* V_O in amorphous In-Zn-O (In:Zn = 1:1 at. ratio): DD-PBE0 (remark: a learned potential made the glass; not checked against measurements) standard deviation over samples of the long-range migration barrier from the deepest site, charge +2 0.13 eV
* an O vacancy in amorphous In-Ga-Zn oxide (In:Ga:Zn = 1:1:2): HSE (remark: a learned potential made the glass; not checked against measurements) standard deviation over samples of the long-range migration barrier from the deepest site, charge +2 0.16 eV
* amorphous gallium zinc oxide (Ga:Zn = 1:2 in atomic ratio) with interstitial hydrogen: HSE (remark: a learned potential made the glass; the activation energy is too high, to judge by measurements) standard deviation over samples of the long-range migration barrier from the deepest site, charge +1 0.15 eV
* an O vacancy in amorphous In-Ga-Zn oxide (In:Ga:Zn = 2:1:1): HSE (remark: a learned potential made the glass; not checked against measurements) standard deviation over samples of the long-range migration barrier from the deepest site, charge +2 0.18 eV
* interstitial H in amorphous In-Ga-Zn-O with an In:Ga:Zn atomic ratio of 2:2:1: HSE (remark: a learned potential made the glass; the activation energy is too high, to judge by measurements) standard deviation over samples of the long-range migration barrier from the deepest site, charge +1 0.15 eV
* interstitial H in amorphous In-Ga-Zn-O with an In:Ga:Zn atomic ratio of 5:1:6: HISS (remark: a learned potential made the glass; the activation energy is too high, to judge by measurements) standard deviation over samples of the long-range migration barrier from the deepest site, charge +1 0.14 eV
* interstitial H in amorphous In-Ga-Zn-O with an In:Ga:Zn atomic ratio of 1:2:1: HISS (remark: a learned potential made the glass; the activation energy is too high, to judge by measurements) standard deviation over samples of the long-range migration barrier from the deepest site, charge +1 0.13 eV
* interstitial H in amorphous In-Sn-Zn-O with an In:Sn:Zn atomic ratio of 3:1:2: r²SCAN (remark: a learned potential made the glass; the activation energy is too high, to judge by measurements on In-Ga-Zn oxides) standard deviation over samples of the long-range migration barrier from the deepest site, charge +1 0.08 eV